r2SCAN ΔSCF on r2SCAN+rVV10 geometries run on AlN(10-10) (clean surface), C atom (in C2H5Zn; bonded to 3 H and C) of the adsorbed product of the step ZnEt2 → ZnEt* + Et*, adsorbate coverage of 1.08 per nm² (remark: not checked against measurements; the product may have lower forms) finished: core-level C 1s binding-energy shift (relative to C bonded to 3 H and C in gaseous ZnEt2) = -0.26 eV, initial-state part of the C 1s shift (relative to C bonded to 3 H and C in gaseous ZnEt2) = 1.33 eV, final-state (screening) part of the C 1s shift (relative to C bonded to 3 H and C in gaseous ZnEt2) = -1.59 eV
HSE run on Al vacancy near the interface of a SiO2 layer on the polar faces of Al0.25Ga0.75N, 5.9 Å into the Al0.25Ga0.75N from interface 1, the metal face, (0001), of Al0.25Ga0.75N against SiO2, at a site bonded to 4 N, Fermi level at the VBM of Al0.25Ga0.75N, against fcc Al (remark: one site in one model; the defect moves or rebonds away from this site; not converged with the cell's size; a hybrid's energy for a metal is a doubtful reference; not checked against measurements) finished: formation energy (charge +2) = 7.53 eV
LAK on r2SCAN geometries run on monoclinic β-Ga2O3 (C2/m) with 1.67% of the Ga atoms replaced by As (6.3×10²⁰ cm⁻³), neutral dopant in a periodic supercell, site coordinated by 6 O, undoped r2SCAN lattice parameters, C_s site symmetry, without SOC (remark: not checked against measurements; another form is close in energy, and other methods may prefer it) finished: shift of the valence band edge on doping (aligned at the host's cores) = -0.017 eV, spectral weight kept by the valence band edge = 97 %, share of the valence band edge on As = 0.0 %, shift of the conduction band edge on doping (aligned at the host's cores) = 0.165 eV, spectral weight kept by the conduction band edge = 87 %, share of the conduction band edge on As = 2.6 %
r²SCAN run on amorphous indium gallium oxide with an atomic In:Ga ratio of 1:5, O atom (bonded to 3 Ga; 2.42 Å from the defect) (the lower in shift of 2 such) at an O vacancy with two H 4.2 and 7.2 Å away (charge +2; as one H on metal and a hydroxyl; the missing O was bonded to 3 Ga; the metals nearest to the vacant site are Ga at 1.9 Å, Ga at 2.2 Å, Ga at 2.3 Å, Ga at 3.0 Å and Ga at 3.0 Å) (remark: not checked against measurements; a learned potential made the glass; without the cell's charged background, about 0.2 eV higher per unit of positive charge; with the core hole its sign may differ) finished: initial-state O 1s binding-energy shift (relative to its element's mean in the defect-free film) = 0.08 eV, initial-state O 1s binding-energy shift (relative to the same atom without the defect) = -0.60 eV
r2SCAN+rVV10 run on 6-atom zinc cluster on oxygen-covered Mo(110) (1/2 monolayer, three-fold hollows, 2×1), most favorable adsorption geometry found, cluster unreacted with the surface (remark: this method missed its lab check; a larger cell may hold a lower, longer shape; rests on an intact structure that is metastable against reacting with the surface; the flat form isn't level) finished: energy to split into adsorbed clusters of 4 and 2 atoms = 0.48 eV
r²SCAN run on dimolybdenum carbide (Mo2C) (Pbcn, orthorhombic), vacancy-mediated migration of chromium, substituting for Mo, with an Mo vacancy partner, cell setting a < c < b (remark: this method missed its lab check) finished: activation energy of diffusion at a fixed vacancy concentration = 2.46 eV
PBE0-D3(BJ)/SMD//B3LYP-D4 run on acid hydrolysis reaction of Si(OH)3-OTi(OH)3 with H3O⁺ (aqueous Si–O cleavage, Ti silicate cluster model), associative alternative to the lowest reaction path identified, at 1 M etchant with 3 more explicit waters (remark: this method missed its lab check; the metal has fewer neighbors than in many solids, so may react far more easily than its film; the metal may hold too few waters; forms with a further bridge, which can be much lower, were left out) finished: Gibbs energy barrier at 25 °C (largest rise from the reactants or any minimum reached first) = 59.7 kJ/mol
HSE run on Si dangling bond with mixed Ge/O/Si backbonding near the interface of a HfO2/SiO2 stack on Si0.5Ge0.5(001) pseudomorphic to Si, 0.4 Å into the Si0.5Ge0.5 from interface 4, the lower (001) face of Si0.5Ge0.5 against SiO2, total charge +1, reaction: Si-H → bare Si + H in a nearby bond (remark: one path at one site in one model; this method missed its lab check) finished: reverse barrier = 0.88 eV
HSE run on hafnium oxide (HfO2) (Pca21, orthorhombic), silicon dopant on a hafnium site neighboring a titanium dopant on a hafnium site, charge +1, spin 1/2, about C1 symmetry, nucleus: O with 3 Hf at 2.00 to 2.23 Å, 2.79 Å from the atom with the most spin (remark: a lower, rearranged state exists; the electron may be partly the host's own) finished: principal ¹⁷O hyperfine value (smallest in size) = -0.71 MHz, principal ¹⁷O hyperfine value (middle in size) = -0.84 MHz, principal ¹⁷O hyperfine value (largest in size) = -19.0 MHz, core-polarization part of the isotropic ¹⁷O hyperfine coupling = 4.97 MHz
HISS run on O vacancy near the interface between amorphous SiO2 and monolayer MoS2, SiO2 on top, 5.1 Å from interface 1 in a-SiO2, coordinated by 2 Si (remark: one site in one model; shallow levels aren't counted) finished: stable charge with the Fermi level at the VBM of monolayer MoS2 = 2 e, stable charge with the Fermi level at the CBM of monolayer MoS2 = 0.00 e
harmonic transition-state theory on rev-vdW-DF2 run on elementary step SiBr(CH3)2* + * → Si(CH3)2* + Br* on W(110) (remark: this method missed its lab check on barriers) finished: log10 of the forward rate constant in s⁻¹ (200 °C) = 11.8, log10 of the forward rate constant in s⁻¹ (300 °C) = 11.8, log10 of the forward rate constant in s⁻¹ (400 °C) = 11.8, log10 of the backward rate constant in s⁻¹ (300 °C, per site at unit coverages) = -13.1
r2SCAN+rVV10 run on α-quartz SiO2(10-10) with 7.6 vicinal silanols per nm², etch step (*O)3SiF + HF(g) + NH3(g) → (*O)2SiF2 + *OH + NH3(g) (HF breaking the Si-O back bond, with NH3 as the proton's relay), 1.31 nm² cell (remark: not checked against measurements; the reference surface relaxed to a lower form) finished: reaction energy (from the separated reactants to the separated products) = 0.02 eV, reaction energy (from the separated reactants to the separated products, at the best site found) = -0.42 eV, reaction energy (from the separated reactants to the adsorbed products, before desorption) = -0.43 eV